Calculated properties

amorphous HfO2 with 6.7 F per nm², surface Hf atom (bonded to 3 O and 3 F, and to N of the adsorbate; 2.6 Å below the adsorbate-free surface's top heavy atom) beside intact adsorbed HfCp(NMe2)3, coverage 0.84 per nm² / PBEsol ΔSCF on r²SCAN+rVV10 geometries (remark: its lab check passed, but had no case like this; one small patch, and a learned potential made the glass; the surface is metastable, as it has a lower form; its calibration, in a metal, may not carry over; less sure for a transition metal in a compound) / Hf 4f7/2 binding energy (referenced to the vacuum level of the adsorbate-free surface, calibrated to one measured line): 22.15 eV